1. pristine TiN(100) compared to amorphous Si3N4 bearing NH2 (4.3 nm⁻²) and NH (4.3 nm⁻²), initial uptake of tricarbonyl(2,3-dimethylbutadiene)ruthenium after the inhibitor acetylacetone (enol) (100 Pa; a full layer wherever it stays), precursor pressure of 10 Pa: transition-state theory on optB88-vdW//r²SCAN+rVV10 (no better than guessing on published processes) (remark: r2SCAN+rVV10 missed its lab check on sticking probabilities; first steps on ideal surfaces, not a film's selectivity; one patch of a glass that a learned potential made; the slab has a lower form; this approach missed its lab check on selectivity; uptake on TiN(100) may be too low) log10(rate on TiN(100) / rate on Si3N4) at 150 °C -30.8, log10(rate on TiN(100) / rate on Si3N4) at 250 °C -25.4, log10(rate on TiN(100) / rate on Si3N4) at 350 °C -21.7